Simulation summary

With r²SCAN, we obtain for orthorhombic silver antimony sulfide (Fdd2) a mean Ag Bader volume of 19.8 Å3, a mean Sb Bader volume of 21.0 Å3 and a mean S Bader volume of 23.9 Å3.
With r²SCAN, we obtain for Ni6ZnGa5 (Cmmm) a distance between the nearest nickel and gallium atoms of 2.46 Å and a distance between the nearest nickel and zinc atoms of 2.51 Å.
With r²SCAN, we obtain for alpha-lithium amide (I-4) a bulk modulus K of 29 GPa.
With r2SCAN+rVV10 shifted to the HSE06 gap, we obtain for Tl2Pb(TeO3)2 (R-3m) an energy at which direct absorption first reaches 1 per micrometre of 3.03 eV, a calculated excess of the optical onset over the energy gap of 0.00 eV, an energy at which direct absorption first reaches 10 per micrometre of 3.78 eV, an absorption coefficient at 589 nm from direct transitions of 0.00 per μm and a photovoltaic efficiency limit of a 0.5 μm film from direct optical transitions of 4.0 %.
With r2SCAN shifted to the HSE06 gap, we obtain for hexagonal gadolinium dioxymonocyanamide (P6_3/mmc) a refractive index perpendicular to the c axis at 589 nm of 1.91 and a refractive index along the c axis at 589 nm of 2.25.
Calculations on cubic Fr2NaHgF6 (Fm-3m) with r²SCAN yield a ħω_p (intraband, unscreened) of 0.67 eV, a lowest plasmon excitation energy of 0.57 eV, a transparency window width above the plasmon energy of 1.21 eV, a solar absorptance at zero transmittance of 89 %, a visible light transmittance of a 10 nm film of 88 % and an average imaginary part of the interband relative permittivity (800–2500 nm) of 0.23.
With r²SCAN, we obtain for orthorhombic LiCa2Ge3 (Pnnm) a L* value of 70, an a* coordinate in CIELAB color space of -1, a CIE b* of -1 and a C* (CIELAB color) of 2.
With r²SCAN, we obtain for trigonal LiYbAlCl6 (P-31c) an E_hull of 58 meV per atom, a cohesive energy per atom of 3.77 eV atom⁻¹, a ρ of 3.46 g/cm^3 and a ΔEf with SOC of -2.091 eV atom⁻¹.
Calculations on LaY2Ir (Pnma) with r²SCAN yield a total magnetic moment per atom of 0.09 μB/atom.
Calculations on orthorhombic Y3SeS2 (Immm) with r²SCAN yield an average QTAIM charge of Y of 1.71 e, an average QTAIM charge of Se of -1.62 e and an average QTAIM charge of S of -1.75 e.
With r²SCAN, we obtain for orthorhombic La2Cu3Sn6 (Cmcm) an enthalpy of formation of -0.45 eV atom⁻¹.
With r2SCAN+U, we obtain for monoclinic Na4NpO2(CO3)3 (Cc) a number of electrons in occupied 6d states per Np atom of 1.7, a normalized first moment of the occupied Np 6d projected density of states about the VBM of -3.79 eV, a number of electrons in occupied 5f states per Np atom of 3.6, a normalized first moment of the occupied Np 5f projected density of states about the VBM of -1.53 eV, a number of electrons in occupied 2p states per C atom of 1.4 and a normalized first moment of the occupied C 2p projected density of states about the VBM of -5.50 eV.
With r²SCAN, we obtain for cubic ScMnPdPt (F-43m) an average QTAIM charge of Sc of 1.67 e, an average QTAIM charge of Mn of 0.83 e, an average QTAIM charge of Pd of -0.91 e and an average QTAIM charge of Pt of -1.59 e.
With r²SCAN, we obtain for Rh2AgB (R3m) an enthalpy of formation of -0.15 eV atom⁻¹.
With r²SCAN, we obtain for Ca2Ru2Ga (Immm) (remark: metallic, and in good metals electrons carry most of the heat) a B/G ratio of 2.21, a compressional wave velocity of 5.00 km s⁻¹, a S-wave velocity VS of 2.65 km s⁻¹, a Debye velocity of 2.97 km s⁻¹, a Debye temperature (ΘD) of 321 K and a κph,min of 0.76 W/m·K.
Calculations on rhombohedral Sc3Co7Zn2 (R-3m) with r²SCAN yield a d ln M/d ln V of 0.97 and a bulk modulus B of 135 GPa.
With r2SCAN+rVV10, we obtain for monoclinic Sr2ZnSbN (P2_1/m) a shear modulus G of 33.4 GPa, an E-modulus of 82.6 GPa, a Poisson ratio of 0.24, a ρ of 5.08 g/cm^3, a bulk modulus B of 50.8 GPa and a universal anisotropy factor AU of 0.28.
Calculations on tetragonal Ra2MnTaO6 (I4/mmm) with r2SCAN+U yield a principal component of the electric field gradient at the radium site of 2.24 ×10²¹ V/m², an electric field gradient asymmetry η at the radium nucleus of 0.00, a principal component of the electric field gradient at the manganese site of 0.98 ×10²¹ V/m², an electric field gradient asymmetry η at the manganese nucleus of 0.01, a magnitude of CQ(Mn) of 7.79 MHz and a highest NQR transition frequency for Mn of 2.34 MHz.
Calculations on cubic Lu3CdN (Pm-3m) with r²SCAN yield a number of electrons in occupied 5d states per Lu atom of 2.1, a centre of gravity of the occupied Lu 5d states with respect to the Fermi energy of -1.94 eV, a number of electrons in occupied 4f states per Lu atom of 14, a centre of gravity of the occupied Lu 4f states with respect to the Fermi energy of -4.86 eV, a number of electrons in occupied 4d states per Cd atom of 9.9 and a centre of gravity of the occupied Cd 4d states with respect to the Fermi energy of -8.26 eV.
Calculations on orthorhombic Ca4TlPbN2 (Amm2) with r²SCAN yield a mean Ca Bader volume of 14.4 Å3, a mean Tl Bader volume of 37.3 Å3, a mean Pb Bader volume of 40.6 Å3 and a mean N Bader volume of 20.9 Å3.
With r²SCAN, we obtain for Zr2TiAgN (P4/mmm) a ħω_p (intraband, unscreened) of 3.24 eV, a minimum unscreened plasma energy over polarizations of 2.72 eV, a lowest plasmon excitation energy of 13.23 eV, a solar absorptance at zero transmittance of 47 %, a visible light transmittance of a 10 nm film of 26 % and a width of the hyperbolic frequency range of 0.00 eV.
Calculations on tetragonal Zn3Al12Ge (P4/mmm) with r²SCAN yield a principal component of the electric field gradient at the germanium site of -0.28 ×10²¹ V/m², an electric field gradient asymmetry η at the germanium nucleus of 0.00, a magnitude of CQ(Ge) of 1.34 MHz and a highest NQR transition frequency for Ge of 0.223 MHz.
Calculations on monoclinic HfTi4Mn (C2/m) with r²SCAN yield an average QTAIM charge of Hf of 0.44 e, an average QTAIM charge of Ti of 0.46 e and an average QTAIM charge of Mn of -2.27 e.
With r2SCAN+rVV10, we obtain for Ti2At3Cl3 (P-62m) an average volume per atom of 33.8 Å³ per atom.